Computed values

Q: What does r²SCAN give for rhombohedral Y₂ZnTiO₆ (R3, #146)?
A: The distance to the convex hull is 67 meV per atom, the cohesive energy Ec is 6.40 eV/atom and the density ρ is 5.38 g/cc.

Task: estimate the r²SCAN result for tetragonal Hf₂Pd₉Al (P4/mmm, #123).
Answer: lightness (L*) 82, a* coordinate in CIELAB color space 0.00, CIELAB yellow-blue coordinate b* -2 and chroma C* 2